Simulation summary

Formula	Space group	Theory	Result
ZrBrCl	Pm, no. 6	r2SCAN+rVV10	κ_lat along the lowest-conductivity axis (T = 300 K, BTE, r²SCAN) 1.16 W/m-K; proportion of κL due to wave-like phonon tunnelling at room temperature (Boltzmann equation, r2SCAN) 0.0 %; mean phonon Γ/ω (r2SCAN+vdW, 300 K) 0.5 %; κL,max/κL,min (r2SCAN+vdW, 300 K) 19.6; mean free path above which phonons carry half of the heat at room temperature (Boltzmann transport, r²SCAN) 62.8 nm; isotope-pure κph at room temperature, averaged over directions (BTE, r2SCAN) 14.17 W/m-K
GaAlSb2	R3m, no. 160	r2SCAN+rVV10	κ_lat along the lowest-conductivity axis (T = 300 K, BTE, r²SCAN) 37.73 W/m-K; mean relative phonon linewidth at room temperature (BTE, r2SCAN) 0.4 %; lattice thermal conductivity anisotropy ratio κ_max/κ_min at room temperature (BTE, r2SCAN) 1.09; mean free path above which phonons carry half of the heat at room temperature (Boltzmann transport, r²SCAN) 817.3 nm; isotope-pure κph at room temperature, averaged over directions (BTE, r2SCAN) 40.93 W/m-K; LTC in the direction of easiest heat flow at room temperature from the phonon Boltzmann equation at the r2SCAN level 41.22 W/m-K
bromide of Millon's base (Hg2NBr)	-	r2SCAN+rVV10	κ_lat along the lowest-conductivity axis (T = 300 K, BTE, r²SCAN) 1.71 W/m-K; coherence fraction κC/(κP + κC) at room temperature in vdW-corrected r2SCAN 10 %; mean phonon Γ/ω (r2SCAN+vdW, 300 K) 6.1 %; lattice thermal conductivity anisotropy ratio κ_max/κ_min at room temperature (BTE, r2SCAN) 1.71; mean free path above which phonons carry half of the heat at room temperature (Boltzmann transport, r²SCAN) 12.8 nm; isotope-pure κph at room temperature, averaged over directions (BTE, r2SCAN) 2.15 W/m-K